Hf2(CN2)N2 [P-3m1] was studied in r2SCAN, where its net spin moment equals 0.00 Bohr magnetons per atom. Within r²SCAN+U, triclinic GaTiF$_{6}$ [P$\bar{1}$] (remark: the magnetic order is undecided) is found to have a net spin moment of 0.12 Bohr magnetons per atom. monoclinic ScNbO$_{2}$(SeO$_{3}$)$_{2}$ [P2$_{1}$/c] was studied in HSE06, where its net spin moment equals 0.00 Bohr magnetons per atom. Within r2SCAN, K2NiF4-type Rb2MgF4 [I4/mmm] is found to have a net spin moment of 0.00 Bohr magnetons per atom.